HSE06 run on InGaAl₂Sb₃As [Cm] finished: theoretical density = 4.875 g/cm^3, ⟨d_NN⟩ = 2.584 Å, unit cell dimension a = 14.37 Å, lattice parameter b = 4.347 Å, c-axis length = 7.514 Å, conventional unit-cell parameter β = 99.89 deg
GGA-PBEsol run on palladium ditelluride (PdTe₂) [P3̄m1] finished: mean density of states in a window of roughly ±0.2 eV centred on E_F = 0.486 states/eV per atom, average electron speed at the Fermi level = 6.648 10⁵ m/s
GGA-PBEsol run on Mg₂TiCu [I4/mmm] finished: K_0 = 71 GPa
r²SCAN run on MoSi₅Ge₆ [P3m1] finished: mean density of states in a window of roughly ±0.4 eV centred on E_F = 0.313 states/eV per atom
HSE06 run on Cs₂PbZn₂O₄ [C2/m] finished: theoretical lowest direct band-gap energy E_dir = 2.993 eV
GGA-PBEsol run on Hg₄Se₃Te [R3m], +1.2% equibiaxial strain in (112̄0) finished: strain energy E_s = 1.826 meV per atom, avg. in-plane stress (+ = tension) = 0.840 GPa
PBEsol+DMFT run on CrSbF6 [R-3], +4.5% shear strain between [1-100] and [0001] finished: maximum PM-phase persistent d-shell moment = 2.945 Bohr magnetons, instantaneous d-shell moment (maximum over sites) = 3.034 Bohr magnetons
r²SCAN run on Mg₃Zn₂S₅ [R3m], fixed Cd₃Zn₂S₅ cell finished: ⟨d_NN⟩ = 2.438 Å, Mg-site bond length averaged over the 4 nearest neighbours = 2.489 Å
PET-OMat-S (machine-learned potential) run on L12 Mn3Pt [Pm-3m], +1.2% uniaxial strain along [110] finished: strain energy E_s = 1.501 meV per atom, axial stress under uniaxial loading (tensile positive) = 2.985 GPa
LDA run on Ga₃AlN₃As [Pm] finished: mean density of states in a window of roughly ±0.2 eV centred on E_F = 0.063 states/eV per atom
r²SCAN+SOC run on Hf2Zr2S3Se5 [P3m1] finished: theoretical VBM–CBM gap = 0.46 eV
GGA-PBEsol run on Mo2Ru4AgAl [R-3m] finished: lowest q = 0 optical phonon frequency ν_opt (minus sign if imaginary) = 116.2 cm-1
r²SCAN+D3(BJ) run on Zn₂TeCl₂ [C2/m] finished: unit cell dimension a = 7.300 Å, lattice parameter b = 3.628 Å, c-axis length = 9.066 Å, theoretical density = 4.589 g/cm^3, average distance d_avg from Te to the 6 nearest atoms = 2.811 Å
HISS+SOC run on In₂Bi [P6₃/mmc] (remark: without LO-TO splitting) finished: highest Γ-point phonon frequency = 99 cm-1
PET-MAD-S 1.6 (machine-learned potential) run on In₂Ga₂NSb₃ [P3m1] finished: volume per atom = 27.3 A^3/atom
HSE06 run on MgHg₂S₃ [Cc], +3.6% strain along the [010] axis, no transverse cell relaxation finished: theoretical lowest direct band-gap energy E_dir = 1.489 eV, strain energy E_s = 8.803 meV per atom, axial stress under uniaxial loading (tensile positive) = 3.110 GPa